Relaxed structures from a DFT study of a Si vacancy near the interface of HfO2 on Si(001)

They can include metastable forms and reference structures, such as a clean host or a free molecule. Learned potentials proposed many of the starting structures, and made any amorphous part.

A periodic cell (H4Hf39O90Si103, charge -1, net moment 1 μB), relaxed in r2SCAN:
236
Lattice="10.8885 0 0 0 10.8885 0 -0.3885 -0.5417 31.6355" pbc="T T T"
O 1.352 9.407 0.113
O 1.153 4.092 0.343
Si 7.624 8.415 0.4
Si 0.185 10.542 0.39
Si 5.375 10.76 0.413
Si 2.445 3.106 0.591
Si 2.428 8.28 0.629
Si 10.877 5.184 0.74
Si 6.037 5.106 0.906
Si 7.661 3.376 1.038
Si 9.344 9.518 1.633
Si 1.251 1.343 1.696
Si 6.61 1.404 1.799
Si 4.057 4.178 1.919
Si 1.205 6.789 1.911
Si 3.947 9.535 1.858
Si 6.992 6.904 2.134
Si 9.369 4.34 2.379
Si 8.015 -0.025 3.078
Si 10.54 8.065 3.096
Si 2.49 -0.048 3.172
Si 5.194 2.613 3.246
Si 10.766 2.636 3.186
Si 5.306 8.148 3.185
Si 2.599 5.445 3.254
Si 8.995 6.437 3.933
Si 9.371 1.278 4.51
Si 1.081 9.411 4.468
Si 6.66 9.514 4.501
Si 3.846 1.26 4.586
Si 6.597 3.947 4.564
Si 1.229 4.007 4.551
Si 3.936 6.806 4.579
Si 10.582 5.412 5.671
Si 7.989 7.957 5.669
Si 5.276 -0.072 5.888
Si 8.002 2.629 5.88
Si 2.54 2.652 5.933
Si 5.273 5.371 5.889
Si 2.487 8.113 5.873
Si 10.678 10.777 5.875
Si 1.147 1.273 7.234
Si 9.376 4.035 7.172
Si 1.096 6.691 7.158
Si 6.645 6.754 7.194
Si 9.308 9.341 7.15
Si 3.882 9.455 7.219
Si 6.627 1.278 7.257
Si 3.908 4.009 7.273
Si 8.007 5.382 8.538
Si 2.535 -0.067 8.575
Si 5.278 2.648 8.626
Si 10.689 2.66 8.569
Si 2.492 5.373 8.579
Si 5.245 8.079 8.562
Si 10.689 8.066 8.571
Si 7.978 10.741 8.565
Si 9.342 1.273 9.913
Si 6.659 4.047 9.927
Si 3.894 6.723 9.942
Si 1.184 9.445 9.918
Si 3.874 1.28 9.962
Si 1.157 3.992 9.97
Si 9.339 6.708 9.959
Si 6.581 9.429 9.957
Si 5.217 -0.084 11.327
Si 10.738 -0.056 11.273
Si 2.525 2.636 11.343
Si 8.01 2.684 11.276
Si 5.276 5.358 11.31
Si 10.705 5.363 11.348
Si 7.93 8.039 11.305
Si 2.545 8.102 11.3
Si 9.335 9.452 12.537
Si 6.571 1.381 12.581
Si 1.175 1.278 12.74
Si 3.919 3.993 12.677
Si 9.351 4.004 12.737
Si 1.225 6.727 12.675
Si 3.864 9.438 12.736
Si 6.599 6.686 12.751
Si 7.974 0.001 13.774
Si 10.674 8.111 13.915
Si 2.528 -0.072 14.148
Si -0.137 2.683 14.126
Si 5.258 2.658 14.09
Si 2.63 5.375 14.055
Si 5.205 8.045 14.101
Si 7.977 5.325 14.152
Si 6.666 9.554 15.126
Si 9.23 1.279 15.268
Si 9.449 6.73 15.37
Si 1.101 9.384 15.397
Si 3.948 1.268 15.53
Si 1.297 4.056 15.484
Si 6.578 3.991 15.572
Si 3.908 6.685 15.604
Si 8.106 8.314 16.413
Si 10.317 10.572 16.546
Si 1.968 7.582 16.627
Si 5.542 -0.045 16.726
Si 7.672 2.261 16.747
Si 0.317 5.83 16.69
Si 2.9 2.931 16.864
Si 5.131 5.176 17.087
O 9.169 9.456 17.192
O 6.63 1.076 17.301
O 6.985 7.631 17.334
O 4.019 3.986 17.552
H 8.373 2.806 17.938
O 10.578 0.402 18.012
H 2.159 8.011 18.033
O 4.998 9.875 17.96
O -0.042 5.397 18.209
O 2.323 2.296 18.257
O 5.714 5.737 18.519
Hf 5.963 7.993 19.022
Hf 9.213 10.227 19.305
O 7.698 8.984 19.412
Hf 0.984 1.394 19.456
O 1.665 10.294 19.548
O 3.898 7.893 19.584
Hf 3.674 10.006 19.708
O 10.563 2.836 19.784
O 8.074 0.897 19.89
O 4.325 1.07 19.931
O 8.578 6.151 19.868
Hf 10.113 4.858 19.97
O 5.967 3.018 20.053
Hf 3.932 3.177 20.221
O 10.093 8.751 20.324
O 2.472 4.572 20.491
Hf 6.822 4.957 20.456
O 5.477 9.734 20.634
O 8.5 3.779 20.665
O 6.504 7.121 20.734
O 10.475 0.38 20.783
Hf 6.239 0.899 20.79
O 2.079 1.984 21.062
O 4.806 5.071 21.064
Hf 3.33 6.631 21.15
Hf 8.361 7.854 21.183
Hf 9.205 2.011 21.391
Hf 0.85 9.595 21.49
O 0.334 5.291 21.556
O 1.513 7.659 21.592
O 2.944 10.08 21.639
O 7.611 9.913 21.901
O 7.308 1.946 22.203
O 4.033 2.901 22.252
Hf 1.658 3.829 22.297
O 4.421 7.678 22.34
O 9.135 6.377 22.443
O 6.896 4.961 22.508
O 5.23 0.489 22.65
O -0.229 2.839 22.563
Hf 3.185 0.879 22.753
Hf 5.686 9.135 22.776
O 10.193 8.764 22.883
O 3.025 5.457 22.95
Hf 0.159 6.783 23.022
Hf 5.008 4.56 23.238
O 1.078 -0.208 23.262
O 7.403 7.979 23.253
O 9.227 0.781 23.415
O 2.034 2.283 23.69
Hf 8.615 9.772 23.733
Hf 7.836 6.026 24.045
Hf 0.205 1.509 24.11
Hf 6.781 1.515 24.124
O 0.861 5.067 24.088
O 5.965 3.271 24.424
O 1.648 7.751 24.361
O 6.661 10.379 24.441
O 3.312 -0.24 24.491
O 5.735 6.008 24.541
O 4.97 8.594 24.778
O 9.94 6.682 24.867
Hf 2.613 6.02 24.989
O 3.664 4.266 25.101
O 8.548 4.447 25.25
Hf 1.658 9.602 25.283
O 5.129 1.354 25.61
O 0.258 2.895 25.562
O 8.84 9.641 25.723
O 0.747 0.439 25.805
O 7.988 1.548 25.786
Hf 10.523 4.84 25.814
O 7.658 7.073 25.859
Hf 4.786 10.287 25.907
Hf 5.686 7.268 26.142
Hf 4.409 3.035 26.412
O 3.677 6.832 26.535
O 1.426 5.693 26.596
Hf 9.417 7.798 26.602
O 0.339 8.755 26.717
O 3.053 9.518 26.793
Hf 7.807 3.32 26.901
O 5.947 4.209 26.954
O 6.215 9.209 27.074
Hf 8.014 -0.114 27.341
Hf 0.499 1.864 27.382
O 2.553 2.74 27.375
O 9.795 3.419 27.39
O 9.893 6.027 27.553
O 4.493 0.358 27.947
O 9.828 0.541 27.861
O 7.102 1.718 28.051
Hf 2.391 6.705 28.197
O 6.136 6.739 28.153
O 8.915 8.942 28.234
O 1.448 0.261 28.547
Hf -0.067 9.768 28.705
O 7.851 4.338 28.779
O 3.716 5.327 28.808
Hf 3.119 9.961 28.832
O 4.774 2.992 28.875
Hf 5.887 4.911 29
O 1.624 8.503 28.994
O 0.553 3.004 29.113
Hf 10.106 4.645 29.078
O 6.93 -0.436 29.206
Hf 2.525 3.649 29.201
O 1.216 5.403 29.225
O 4.319 8.404 29.197
Hf 6.324 8.489 29.227
Hf 5.623 1.173 29.293
O 7.47 7.372 30.502
O 10.23 10.323 30.507
O 4.388 -0.046 30.609
O 2.774 2.452 30.766
O 5.577 4.955 30.951
O 9.749 5.025 30.985
H 2.678 7.079 31.088
H 7.78 2.643 31.26
O 6.049 9.032 31.525

A periodic cell (H4Hf39O90Si103), relaxed in r2SCAN:
236
Lattice="10.8885 0 0 0 10.8885 0 -0.3885 -0.5417 31.6355" pbc="T T T"
O 1.285 9.302 0.198
O 1.227 4.251 0.359
Si 7.662 8.378 0.435
Si 0.16 10.476 0.42
Si 5.302 10.645 0.425
Si 2.42 3.139 0.577
Si 7.443 3.171 0.746
Si 10.827 5.204 0.723
Si 5.934 5.028 0.811
Si 2.203 8.141 0.893
Si 1.281 1.304 1.64
Si 9.299 9.533 1.745
Si 6.454 1.347 1.793
Si 3.978 4.214 1.935
Si 3.904 9.402 1.888
Si 9.308 3.955 1.96
Si 6.934 6.755 2.094
Si 0.832 6.788 2.246
Si 2.557 -0.011 3.149
Si 7.953 0.057 3.065
Si 10.753 2.524 3.105
Si 5.336 8.084 3.238
Si 5.2 2.705 3.251
Si 2.507 5.479 3.296
Si 10.269 8.252 3.532
Si 8.373 5.377 3.603
Si 9.34 1.299 4.528
Si 1.145 3.968 4.487
Si 1.113 9.555 4.513
Si 6.681 9.554 4.482
Si 3.865 1.328 4.58
Si 6.661 4.038 4.57
Si 3.903 6.806 4.612
Si 10.405 5.303 5.577
Si 8.305 8.242 5.578
Si 5.262 -0.056 5.885
Si 10.727 0.024 5.928
Si 7.958 2.622 5.912
Si 2.529 2.712 5.926
Si 5.309 5.431 5.905
Si 2.46 8.157 5.871
Si 6.826 6.843 7.044
Si 0.988 6.721 7.057
Si 9.331 4.005 7.208
Si 3.884 9.473 7.217
Si 9.367 9.526 7.237
Si 6.588 1.292 7.275
Si 1.196 1.361 7.28
Si 3.909 4.081 7.258
Si 2.449 5.43 8.519
Si 8.017 5.437 8.521
Si 5.344 8.121 8.477
Si 7.969 -0.05 8.62
Si 2.558 -0.037 8.586
Si 5.251 2.694 8.622
Si 10.717 2.713 8.606
Si 10.688 8.11 8.565
Si 9.352 1.344 9.946
Si 6.651 4.1 9.903
Si 3.923 6.776 9.856
Si 1.2 9.476 9.914
Si 3.879 1.32 9.973
Si 1.172 4.064 9.978
Si 9.346 6.751 9.956
Si 6.592 9.467 9.959
Si 5.228 -0.044 11.329
Si 10.746 -0.023 11.272
Si 2.529 2.681 11.343
Si 8.011 2.756 11.278
Si 5.262 5.402 11.278
Si 2.587 8.144 11.267
Si 7.936 8.076 11.305
Si 10.715 5.419 11.354
Si 9.344 9.487 12.535
Si 6.586 1.425 12.574
Si 1.18 1.316 12.736
Si 3.93 4.034 12.669
Si 9.359 4.058 12.741
Si 6.593 6.722 12.735
Si 1.258 6.773 12.658
Si 3.876 9.477 12.731
Si 7.987 0.041 13.771
Si 10.698 8.149 13.903
Si 2.643 5.411 14.049
Si 2.535 -0.035 14.141
Si -0.134 2.721 14.122
Si 5.269 2.694 14.083
Si 7.977 5.369 14.146
Si 5.212 8.081 14.096
Si 6.676 9.589 15.118
Si 9.241 1.314 15.271
Si 9.463 6.767 15.356
Si 1.112 9.419 15.393
Si 3.959 1.299 15.521
Si 1.308 4.088 15.475
Si 6.589 4.023 15.566
Si 3.917 6.719 15.601
Si 8.115 8.345 16.404
Si 10.326 10.601 16.543
Si 1.975 7.613 16.623
Si 5.549 -0.019 16.723
Si 7.678 2.292 16.748
Si 0.324 5.857 16.682
Si 2.908 2.956 16.86
Si 5.14 5.202 17.081
O 9.176 9.485 17.181
O 6.634 1.107 17.292
O 6.992 7.655 17.316
O 4.027 4.013 17.537
H 8.375 2.836 17.941
O 10.592 0.418 18.01
H 2.168 8.042 18.028
O 5.007 9.897 17.951
O -0.033 5.409 18.196
O 2.337 2.311 18.25
O 5.729 5.755 18.512
Hf 5.983 7.997 19.022
Hf 9.231 10.231 19.304
O 7.721 8.982 19.406
Hf 1.004 1.398 19.455
O 1.682 10.298 19.544
O 3.916 7.897 19.578
Hf 3.689 10.008 19.704
O 10.581 2.838 19.785
O 8.088 0.897 19.889
O 4.34 1.072 19.932
O 8.59 6.15 19.859
O 5.984 3.02 20.046
Hf 10.127 4.859 19.959
Hf 3.95 3.177 20.221
O 10.114 8.751 20.315
O 2.489 4.57 20.487
Hf 6.84 4.957 20.455
O 5.497 9.736 20.628
O 8.518 3.779 20.663
O 6.522 7.124 20.735
O 10.492 0.381 20.781
Hf 6.253 0.902 20.788
O 2.095 1.982 21.063
O 4.824 5.068 21.061
Hf 3.347 6.63 21.143
Hf 8.383 7.854 21.178
Hf 9.22 2.012 21.389
O 0.348 5.284 21.546
Hf 0.865 9.591 21.486
O 1.529 7.654 21.587
O 2.958 10.079 21.637
O 7.633 9.901 21.898
O 7.323 1.943 22.204
O 4.053 2.892 22.249
Hf 1.669 3.821 22.29
O 4.435 7.678 22.339
O 9.148 6.365 22.434
O 6.912 4.946 22.508
O -0.215 2.831 22.569
O 5.249 0.479 22.655
Hf 3.203 0.871 22.756
Hf 5.709 9.127 22.77
O 3.042 5.452 22.94
O 10.205 8.751 22.87
Hf 0.171 6.774 23.01
Hf 5.022 4.547 23.231
O 1.093 -0.222 23.269
O 7.422 7.968 23.254
O 9.24 0.775 23.419
O 2.05 2.273 23.689
Hf 8.634 9.763 23.732
Hf 7.853 6.015 24.037
Hf 0.222 1.496 24.11
Hf 6.801 1.499 24.123
O 0.876 5.054 24.076
O 5.961 3.249 24.43
O 1.654 7.746 24.36
O 6.69 10.367 24.439
O 3.324 -0.248 24.505
O 5.751 5.994 24.538
O 4.993 8.591 24.779
O 9.954 6.665 24.858
Hf 2.628 6.014 24.968
O 3.671 4.257 25.088
O 8.559 4.428 25.252
Hf 1.677 9.592 25.287
O 5.153 1.331 25.621
O 0.278 2.875 25.57
O 8.874 9.626 25.725
O 0.753 0.418 25.814
O 8.008 1.529 25.793
Hf 10.538 4.818 25.798
O 7.675 7.059 25.855
Hf 4.799 10.273 25.922
Hf 5.703 7.258 26.128
Hf 4.42 3.019 26.384
O 3.693 6.825 26.514
O 1.436 5.684 26.573
Hf 9.434 7.78 26.592
O 0.367 8.728 26.75
O 3.07 9.495 26.806
Hf 7.828 3.293 26.899
O 5.959 4.178 26.951
O 6.245 9.199 27.081
Hf 8.032 -0.142 27.346
Hf 0.51 1.837 27.391
O 2.57 2.711 27.371
O 9.809 3.397 27.394
O 9.912 6.004 27.541
O 9.845 0.508 27.885
O 4.515 0.332 27.972
O 7.116 1.688 28.055
O 6.168 6.72 28.144
Hf 2.393 6.69 28.158
O 8.923 8.91 28.234
O 1.459 0.226 28.576
Hf -0.046 9.726 28.713
O 7.859 4.318 28.79
O 3.726 5.308 28.751
Hf 3.147 9.934 28.846
O 4.791 2.972 28.906
Hf 5.893 4.891 28.965
O 1.658 8.467 29.033
O 0.568 2.988 29.123
Hf 10.132 4.644 29.061
O 6.951 -0.465 29.237
Hf 2.548 3.636 29.183
O 1.239 5.382 29.196
O 4.369 8.39 29.225
Hf 6.368 8.46 29.222
Hf 5.659 1.157 29.316
O 7.527 7.375 30.538
O 10.208 10.224 30.538
O 4.385 -0.101 30.634
O 2.778 2.462 30.779
H 7.311 2.355 30.899
O 5.498 5.021 30.914
O 9.795 5.138 30.956
H 2.349 6.692 31.469
O 6.048 8.958 31.611

A periodic cell (H4Hf39O90Si103), relaxed in r2SCAN:
236
Lattice="10.8885 0 0 0 10.8885 0 -0.3885 -0.5417 31.6355" pbc="T T T"
H 2.452 7.045 0.155
O 1.267 9.298 0.25
Si 7.58 8.418 0.297
Si 0.085 10.435 0.436
Si 5.232 10.649 0.373
O 1.209 4.375 0.487
Si 2.353 3.19 0.61
Si 7.367 3.143 0.685
Si 5.793 4.984 0.722
Si 10.788 5.322 0.78
Si 2.074 8.157 1.078
Si 1.209 1.318 1.655
Si 9.271 9.301 1.661
Si 6.458 1.282 1.784
Si 9.245 3.96 1.875
Si 6.725 6.798 1.86
Si 3.867 9.423 1.903
Si 3.935 4.192 1.981
Si 0.607 6.964 2.554
Si 8.005 10.793 3.01
Si 10.716 2.585 3.123
Si 2.545 0 3.159
Si 8.095 5.471 3.242
Si 5.298 8.081 3.217
Si 5.22 2.675 3.264
Si 2.48 5.532 3.326
Si 9.692 6.79 4.365
Si 9.364 1.216 4.465
Si 1.223 3.951 4.529
Si 6.7 4.03 4.54
Si 1.267 9.384 4.486
Si 6.713 9.473 4.477
Si 3.919 1.281 4.601
Si 3.963 6.753 4.638
Si 8.198 8.134 5.739
Si 10.742 10.747 5.818
Si 5.351 -0.088 5.88
Si 2.582 2.64 5.931
Si 8.064 2.63 5.857
Si -0.069 5.366 5.878
Si 5.346 5.362 5.923
Si 2.615 8.135 5.94
Si 1.209 1.252 7.217
Si 6.688 1.297 7.247
Si 9.418 4.016 7.21
Si 6.791 6.763 7.152
Si 3.96 4.016 7.283
Si 1.259 6.732 7.276
Si 3.996 9.481 7.269
Si 9.414 9.455 7.254
Si 2.599 -0.063 8.588
Si 8.044 -0.071 8.617
Si 5.327 2.647 8.627
Si 10.772 2.655 8.578
Si 8.077 5.39 8.562
Si 5.386 8.091 8.557
Si 10.766 8.09 8.622
Si 2.616 5.383 8.652
Si 6.71 4.055 9.931
Si 3.932 1.29 9.975
Si 9.416 1.318 9.955
Si 1.235 4.001 9.988
Si 4.024 6.749 9.967
Si 9.407 6.718 9.982
Si 1.262 9.463 9.954
Si 6.667 9.456 9.98
Si 5.277 -0.074 11.339
Si -0.082 -0.036 11.298
Si 8.07 2.717 11.298
Si 5.359 5.368 11.339
Si 2.635 8.117 11.312
Si 8.002 8.054 11.327
Si 2.591 2.644 11.363
Si -0.114 5.372 11.362
Si 6.629 1.399 12.586
Si 9.401 9.47 12.553
Si 3.983 4.008 12.691
Si 1.299 6.741 12.677
Si 1.238 1.295 12.762
Si 9.411 4.029 12.757
Si 6.671 6.702 12.774
Si 3.93 9.456 12.756
Si 8.027 0.015 13.78
Si -0.145 8.125 13.92
Si -0.084 2.698 14.138
Si 5.316 2.671 14.101
Si 2.688 5.387 14.063
Si 5.265 8.057 14.113
Si 2.586 -0.059 14.165
Si 8.041 5.343 14.174
Si 6.716 9.573 15.133
Si 9.278 1.294 15.273
Si 9.507 6.753 15.377
Si 1.156 9.4 15.41
Si 3.998 1.288 15.539
Si 1.344 4.074 15.488
Si 6.631 4.005 15.583
Si 3.958 6.701 15.608
Si 8.149 8.327 16.419
Si 10.358 10.584 16.549
Si 2.02 7.597 16.634
Si 5.583 -0.03 16.733
Si 0.366 5.849 16.694
Si 7.721 2.273 16.758
Si 2.938 2.946 16.869
Si 5.171 5.189 17.086
O 9.211 9.468 17.189
O 6.677 1.088 17.301
O 7.017 7.64 17.323
O 4.057 4.003 17.544
H 8.426 2.815 17.946
O 10.602 0.425 18.007
H 2.212 8.025 18.038
O 5.026 9.89 17.954
O -0.007 5.414 18.205
O 2.354 2.317 18.26
O 5.746 5.756 18.514
Hf 5.984 8.009 19.013
Hf 9.23 10.249 19.3
O 7.714 9.006 19.397
Hf 1.001 1.413 19.454
O 1.679 10.309 19.542
O 3.918 7.908 19.571
Hf 3.686 10.02 19.707
O 10.58 2.855 19.774
O 8.087 0.918 19.878
O 4.338 1.083 19.92
O 8.593 6.171 19.851
O 5.979 3.034 20.038
Hf 10.126 4.877 19.959
Hf 3.945 3.192 20.209
O 10.109 8.769 20.311
Hf 6.836 4.974 20.445
O 2.48 4.581 20.475
O 8.513 3.796 20.649
O 5.491 9.75 20.627
O 6.521 7.141 20.725
O 10.488 0.399 20.776
Hf 6.252 0.916 20.778
O 4.816 5.083 21.047
O 2.087 1.993 21.063
Hf 3.339 6.644 21.135
Hf 8.378 7.873 21.172
Hf 9.213 2.031 21.38
O 0.345 5.308 21.542
Hf 0.859 9.61 21.484
O 1.523 7.676 21.578
O 2.953 10.1 21.638
O 7.626 9.934 21.885
O 7.317 1.963 22.187
O 4.037 2.914 22.239
Hf 1.662 3.842 22.283
O 4.431 7.69 22.322
O 9.141 6.387 22.427
O 6.906 4.975 22.492
O 5.237 0.506 22.645
O -0.225 2.856 22.555
Hf 3.192 0.904 22.748
Hf 5.695 9.151 22.755
O 3.03 5.464 22.933
O 10.192 8.775 22.863
Hf 0.165 6.8 23.006
Hf 5.018 4.565 23.22
O 7.411 7.995 23.237
O 1.069 -0.197 23.264
O 9.222 0.807 23.414
O 2.035 2.303 23.688
Hf 8.619 9.792 23.72
Hf 7.844 6.04 24.025
Hf 0.204 1.529 24.106
Hf 6.795 1.527 24.108
O 0.858 5.078 24.072
O 1.638 7.771 24.345
O 5.979 3.279 24.386
O 6.676 10.396 24.429
O 3.289 -0.199 24.499
O 5.736 6.025 24.509
O 4.957 8.641 24.741
O 9.938 6.697 24.852
Hf 2.611 6.031 24.958
O 3.671 4.284 25.109
O 8.545 4.466 25.252
Hf 1.635 9.624 25.267
O 5.132 1.377 25.613
O 0.235 2.911 25.561
O 8.849 9.666 25.714
O 0.72 0.459 25.815
O 7.994 1.563 25.79
Hf 10.527 4.862 25.802
O 7.654 7.1 25.832
Hf 4.757 10.317 25.899
Hf 5.674 7.3 26.076
Hf 4.376 3.032 26.427
O 3.668 6.888 26.473
O 1.42 5.727 26.569
Hf 9.407 7.818 26.578
O 0.338 8.765 26.723
O 3.022 9.538 26.783
Hf 7.824 3.323 26.891
O 5.956 4.189 26.923
O 6.194 9.223 27.053
Hf 8.005 -0.108 27.331
Hf 0.472 1.888 27.39
O 2.497 2.745 27.367
O 9.799 3.465 27.402
O 9.894 6.057 27.546
O 4.479 0.35 27.945
O 9.801 0.563 27.888
O 7.09 1.725 28.052
O 6.104 6.746 28.079
Hf 2.4 6.761 28.139
O 8.899 8.959 28.211
O 1.415 0.279 28.565
O 3.701 5.33 28.663
Hf -0.09 9.765 28.696
O 4.725 2.976 28.8
O 7.838 4.363 28.793
Hf 3.079 9.985 28.82
Hf 5.867 4.92 28.9
O 1.593 8.521 29.024
O 0.526 3.052 29.144
Hf 10.119 4.719 29.079
O 4.238 8.359 29.137
O 6.887 -0.446 29.2
Hf 2.508 3.696 29.174
O 1.236 5.448 29.195
Hf 6.243 8.489 29.153
Hf 5.627 1.186 29.288
O 7.401 7.351 30.411
O 10.213 10.215 30.537
O 4.3 -0.076 30.597
H 7.188 2.297 30.831
O 2.712 2.563 30.806
O 5.313 4.898 30.808
O 9.834 5.273 30.987
O 5.93 8.96 31.47

A periodic cell (H4Hf39O90Si103), relaxed in r2SCAN:
236
Lattice="10.8885 0 0 0 10.8885 0 -0.3885 -0.5417 31.6355" pbc="T T T"
O 1.337 9.369 0.123
Si 7.703 8.382 0.406
Si 0.202 10.538 0.367
Si 5.329 10.622 0.406
O 0.98 4.027 0.538
Si 2.357 8.194 0.639
Si 2.344 3.107 0.651
Si 7.485 3.145 0.767
Si 10.695 5.144 0.823
Si 6.054 5.064 0.887
Si 9.354 9.58 1.633
Si 1.263 1.287 1.724
Si 6.501 1.285 1.76
Si 4.029 4.194 1.899
Si 1.093 6.755 1.942
Si 3.931 9.413 1.854
Si 7.119 6.825 2.204
Si 9.061 3.961 2.278
Si 8 -0.003 3.078
Si 10.596 8.211 3.125
Si 2.568 -0.053 3.176
Si 10.712 2.538 3.184
Si 5.22 2.635 3.198
Si 2.575 5.463 3.243
Si 5.368 8.104 3.21
Si 9.003 6.857 4.172
Si 6.905 3.923 4.269
Si 1.145 4.031 4.476
Si 1.173 9.463 4.499
Si 6.62 9.584 4.514
Si 9.382 1.214 4.562
Si 3.852 1.336 4.572
Si 3.974 6.772 4.567
Si 10.506 5.432 5.633
Si 5.451 5.343 5.725
Si 7.953 8.176 5.825
Si 5.238 -0.009 5.892
Si 8.012 2.605 5.86
Si 2.503 2.718 5.892
Si 2.538 8.107 5.869
Si 10.737 10.782 5.913
Si 1.077 6.727 7.115
Si 1.17 1.325 7.238
Si 3.985 4.045 7.159
Si 9.337 4.051 7.157
Si 6.642 6.77 7.179
Si 9.349 9.447 7.248
Si 3.885 9.483 7.223
Si 6.617 1.31 7.256
Si 2.529 5.396 8.495
Si 8.002 5.414 8.537
Si 7.982 -0.066 8.603
Si 2.541 -0.035 8.576
Si 5.268 2.683 8.603
Si 10.699 2.709 8.556
Si 5.248 8.103 8.553
Si 10.702 8.084 8.589
Si 9.349 1.344 9.929
Si 1.197 4.029 9.931
Si 6.646 4.08 9.916
Si 3.882 6.758 9.918
Si 1.191 9.479 9.922
Si 3.883 1.309 9.955
Si 9.348 6.725 9.961
Si 6.592 9.455 9.951
Si 5.226 -0.058 11.32
Si 10.739 -0.018 11.269
Si 2.533 2.664 11.331
Si 8.005 2.736 11.282
Si 5.264 5.391 11.294
Si 10.733 5.387 11.33
Si 2.548 8.134 11.297
Si 7.939 8.066 11.3
Si 9.339 9.483 12.531
Si 6.576 1.411 12.576
Si 1.181 1.31 12.733
Si 3.921 4.022 12.67
Si 9.366 4.041 12.73
Si 6.597 6.716 12.738
Si 1.232 6.756 12.671
Si 3.872 9.468 12.731
Si 7.978 0.029 13.771
Si 10.678 8.139 13.908
Si 2.531 -0.044 14.142
Si -0.134 2.71 14.122
Si 5.26 2.685 14.084
Si 2.635 5.401 14.051
Si 7.984 5.359 14.14
Si 5.209 8.072 14.096
Si 6.669 9.582 15.121
Si 9.236 1.304 15.266
Si 9.451 6.76 15.365
Si 1.104 9.41 15.391
Si 3.951 1.294 15.526
Si 1.301 4.081 15.481
Si 6.585 4.017 15.56
Si 3.912 6.71 15.6
Si 8.105 8.339 16.41
Si 10.317 10.594 16.544
Si 1.97 7.606 16.622
Si 5.544 -0.02 16.724
Si 7.676 2.288 16.742
Si 0.317 5.853 16.686
Si 2.903 2.954 16.865
Si 5.14 5.199 17.082
O 9.168 9.48 17.185
O 6.632 1.105 17.292
O 6.979 7.655 17.323
O 4.027 4.008 17.543
H 8.374 2.833 17.935
O 10.579 0.42 18.01
H 2.162 8.038 18.026
O 5.001 9.901 17.954
O -0.041 5.409 18.201
O 2.334 2.322 18.264
O 5.725 5.753 18.515
Hf 5.972 8.004 19.026
Hf 9.214 10.238 19.305
O 7.708 8.987 19.408
Hf 0.988 1.402 19.454
O 1.67 10.306 19.541
O 3.905 7.91 19.573
Hf 3.678 10.017 19.702
O 10.562 2.84 19.786
O 8.074 0.905 19.898
O 4.32 1.083 19.936
O 8.58 6.153 19.863
Hf 10.116 4.86 19.963
O 5.966 3.027 20.058
Hf 3.927 3.19 20.203
O 10.101 8.758 20.314
O 2.469 4.582 20.479
Hf 6.83 4.967 20.459
O 5.485 9.748 20.63
O 8.504 3.784 20.672
O 6.514 7.132 20.741
O 10.479 0.387 20.783
Hf 6.236 0.924 20.789
O 4.805 5.087 21.05
O 2.074 1.989 21.066
Hf 3.318 6.645 21.133
Hf 8.375 7.861 21.187
Hf 9.21 2.017 21.396
Hf 0.847 9.597 21.485
O 0.334 5.281 21.554
O 1.504 7.661 21.577
O 2.941 10.08 21.633
O 7.631 9.89 21.899
O 7.314 1.951 22.216
O 4.015 2.926 22.239
Hf 1.668 3.829 22.297
O 4.425 7.676 22.334
O 9.133 6.363 22.442
O 6.89 4.952 22.515
O 5.234 0.498 22.644
O -0.219 2.835 22.575
Hf 3.192 0.874 22.743
Hf 5.7 9.125 22.763
O 3.001 5.495 22.922
O 10.188 8.749 22.87
Hf 0.154 6.772 23.01
Hf 4.983 4.591 23.204
O 1.076 -0.215 23.269
O 7.407 7.964 23.263
O 9.232 0.778 23.433
O 2.05 2.273 23.703
Hf 8.623 9.765 23.74
Hf 0.214 1.507 24.116
Hf 6.78 1.501 24.132
O 0.855 5.062 24.096
Hf 7.84 6.017 24.053
O 1.634 7.761 24.348
O 5.863 3.24 24.423
O 6.674 10.366 24.417
O 3.329 -0.264 24.48
O 5.752 5.973 24.569
O 4.991 8.568 24.785
O 9.936 6.66 24.869
O 3.622 4.3 24.999
Hf 2.586 6.049 24.984
O 8.521 4.426 25.287
Hf 1.673 9.608 25.272
O 5.149 1.293 25.59
O 0.275 2.888 25.587
O 8.839 9.624 25.735
O 0.77 0.438 25.809
O 7.965 1.537 25.808
Hf 10.513 4.823 25.826
O 7.667 7.061 25.873
Hf 4.801 10.249 25.914
Hf 4.393 3.023 26.218
Hf 5.695 7.243 26.156
O 3.679 6.807 26.542
O 1.422 5.688 26.605
Hf 9.43 7.782 26.602
O 0.353 8.75 26.716
O 3.071 9.509 26.792
Hf 7.796 3.286 26.946
O 5.862 4.062 27.044
O 6.231 9.181 27.094
Hf 8.028 -0.152 27.377
Hf 0.512 1.842 27.394
O 2.661 2.734 27.385
O 9.788 3.398 27.418
O 9.901 6.006 27.571
O 9.854 0.524 27.856
O 4.528 0.358 27.981
O 7.138 1.67 28.105
Hf 2.407 6.679 28.209
O 6.149 6.681 28.162
O 8.95 8.923 28.241
O 1.48 0.245 28.542
Hf -0.028 9.745 28.685
O 7.837 4.317 28.802
O 3.737 5.299 28.832
Hf 3.158 9.947 28.829
O 1.649 8.48 28.999
O 0.588 2.998 29.099
Hf 10.127 4.623 29.091
Hf 5.877 4.865 29.075
Hf 2.578 3.617 29.217
O 4.336 8.365 29.195
Hf 6.347 8.43 29.231
O 4.849 2.98 29.287
O 1.234 5.378 29.255
O 6.963 10.381 29.253
Hf 5.673 1.14 29.357
O 7.574 7.372 30.513
O 10.267 10.333 30.491
O 4.379 -0.13 30.624
O 2.623 2.451 30.822
H 7.517 2.382 30.962
O 9.675 4.944 31.012
O 5.614 5.176 31.032
H 2.619 6.984 31.113
O 6.039 8.904 31.565
